Within PBEsol, randomly placed In atoms on W sites in W (space group Im-3m) (3.0 per 100 lattice sites) is found to have a typical nearest-neighbor distance d(In–In) of 5.36 Å, a typical nearest-neighbor distance from In to W of 2.78 Å and a typical nearest-neighbor distance d(W–W) of 2.70 Å. Randomly distributed substitutional In on Si sites in TiSi₂ (space group Fddd, orthorhombic) (Si-site fraction 18%, overall site fraction 11.9/100) was studied in PBEsol, where its typical nearest-neighbor distance d(In–In) equals 2.93 Å, its typical nearest-neighbor distance from In to Ti equals 2.70 Å, its typical nearest-neighbor distance from In to Si equals 2.70 Å, its typical nearest-neighbor distance d(Ti–Ti) equals 3.12 Å, its typical nearest-neighbor distance from Ti to Si equals 2.54 Å and its typical nearest-neighbor distance d(Si–Si) equals 2.53 Å.